Simulation summary

At the r²SCAN level, orthorhombic Pd5Cu2Ga (space group Pbam, #55) shows a real part of the relative permittivity at 633 nm of -8.1 and an optical dielectric constant (imaginary part, 633 nm) of 17. According to r²SCAN, ScHfGa2 (space group P4/mmm) has a real part of the relative permittivity at 633 nm of 5.3 and an optical dielectric constant (imaginary part, 633 nm) of 18. According to r²SCAN, orthorhombic CaPt2Si (space group Pnma, #62) has a real part of the relative permittivity at 633 nm of 0.96 and an optical dielectric constant (imaginary part, 633 nm) of 16. At the r²SCAN level, tetragonal Ca2Zn3Al4Sn (space group P-4m2, #115) shows a real part of the relative permittivity at 633 nm of 8.8 and an optical dielectric constant (imaginary part, 633 nm) of 34. According to r²SCAN, hexagonal Pt2B (space group P63/mmc, #194) has a real part of the relative permittivity at 633 nm of -3.0 and an optical dielectric constant (imaginary part, 633 nm) of 16. At the r²SCAN level, tetragonal Y2RhPt3Si4 (space group P-4m2, #115) shows a real part of the relative permittivity at 633 nm of -0.52 and an optical dielectric constant (imaginary part, 633 nm) of 13. According to r²SCAN, Ti5Al2C3 MAX phase has a real part of the relative permittivity at 633 nm of 5.6 and an optical dielectric constant (imaginary part, 633 nm) of 17. At the r²SCAN level, orthorhombic Zr3NbIn2 (space group Cmmm, #65) shows a real part of the relative permittivity at 633 nm of 6.0 and an optical dielectric constant (imaginary part, 633 nm) of 27. At the r²SCAN level, orthorhombic Rh2PtSb (space group Immm, #71) shows a real part of the relative permittivity at 633 nm of -6.3 and an optical dielectric constant (imaginary part, 633 nm) of 26. According to r²SCAN, orthorhombic Y3Pt2Ga9 (space group Immm, #71) has a real part of the relative permittivity at 633 nm of 3.7 and an optical dielectric constant (imaginary part, 633 nm) of 25. At the r²SCAN level, Ta4GeB3 (space group P63/mmc) shows a real part of the relative permittivity at 633 nm of 3.3 and an optical dielectric constant (imaginary part, 633 nm) of 18. At the r²SCAN level, NiAl3 (space group Pnma) shows a real part of the relative permittivity at 633 nm of -5.8 and an optical dielectric constant (imaginary part, 633 nm) of 28. At the r²SCAN level, tetragonal BaLa2MgRu (space group P4/mmm, #123) shows a real part of the relative permittivity at 633 nm of -4.3 and an optical dielectric constant (imaginary part, 633 nm) of 15. At the r²SCAN level, trigonal BiPtAlO6 (space group P-31c, #163) shows a real part of the relative permittivity at 633 nm of 3.1 and an optical dielectric constant (imaginary part, 633 nm) of 3.5. According to r²SCAN, Sc2Zn17 (space group R-3m) has a real part of the relative permittivity at 633 nm of 1.4 and an optical dielectric constant (imaginary part, 633 nm) of 27. According to r²SCAN, tetragonal Ba2PtAu3Ge4 (space group P-4m2, #115) has a real part of the relative permittivity at 633 nm of -1.5 and an optical dielectric constant (imaginary part, 633 nm) of 15.